| Crystal | Space group | System | Method | Remark | Ionization potential (IP) [eV] |
|---|---|---|---|---|---|
| LuMoO₄Br | P1̄, triclinic | (010) slab, outermost layer OBr, subsurface LuO, from the bulk band edges | r2SCAN | - | 6.81 |
| Na2Pr4O2Cl9 | P21/m | (10-1) surface, ending in 2 Cl over Cl, from the bulk band edges | r2SCAN | 4f levels left out | 3.34 |
| Ba₂YInS₅ | Cmc2₁, orthorhombic | (100) slab, outermost layer Ba₂YInS₅, subsurface Ba₂YInS₅, from the bulk band edges | r2SCAN+rVV10 | - | 5.25 |
| ordered Ba₀.₅Sr₀.₅Se₀.₅S₀.₅ | R3m, rhombohedral | (213̄4) slab, outermost layer BaSrSeS, subsurface BaSrSeS, from the bulk band edges | r2SCAN+rVV10 | - | 4.67 |
| IrF4 | Fdd2 | (010) surface, ending in half a plane of F over half a plane of F and Ir, from the bulk band edges | HSE06 | - | 9.28 |
| YRuO₄ | P2₁/c, monoclinic | (001) slab, outermost layer RuO, subsurface O, from the bulk band edges | HSE06 | - | 7.03 |
| NaCu2(SeO4)2(OH)2 | C2/m | (20-1) surface, ending in O over O, Se and H, from the bulk band edges | HSE06 | - | 9.89 |
| rhombohedral K₂Sn₂O₃ | - | (011̄2) slab, outermost layer a half layer of K₂O, subsurface Sn₂O₂, from the bulk band edges | r2SCAN | - | 2.50 |
| SbS2 | C2/m | (110) surface, ending in Sb over SbS, from the bulk band edges | r2SCAN+rVV10 | - | 4.96 |
| ErAsTe | Pnma, orthorhombic | (101) slab, outermost layer ErTe, subsurface Te, from the bulk band edges | r2SCAN | 4f levels left out | 4.24 |
| MgAl₂SiN₄ | I4̄2m, tetragonal | (110) slab, outermost layer MgSiN₂, subsurface N, from the bulk band edges | r2SCAN | - | 5.71 |
| ordered Hg₀.₄Cd₀.₄Zn₀.₂Te | I4̄m2, tetragonal | (100) slab, outermost layer Hg₂Cd₂ZnTe₅, subsurface Hg₂Cd₂ZnTe₅, from the bulk band edges | HSE06 | - | 5.43 |